Simulation summary

| Compound | Space group | Case | Theory | Result |
|---|---|---|---|---|
| CaO<sub>5</sub>Ti<sub>2</sub> | No. 2 | - | r²SCAN0 | computed smallest direct gap 5.640 eV; median energy of the optical transitions 9.600 eV |
| Al<sub>7</sub>As<sub>3</sub>Bi<sub>4</sub> | No. 160 | on the lattice of Al7As3Sb4 | HSE06 | computed smallest direct gap 0.408 eV |